At the PBEsol level, Na2TaBiO6 (R3) shows a formation energy per atom of -1.9 eV atom⁻¹.
According to rMS-RPBEl, HgZn3Te2S2 (Cm) has a formation energy per atom of -0.4 eV atom⁻¹.
According to r2SCAN, K2CuAs (Cmcm) has a formation energy per atom of -0.5 eV atom⁻¹.
According to PET-OMAD-S (machine-learned potential), RuPt7 (Fm-3m) has a formation energy per atom of 0.0 eV atom⁻¹.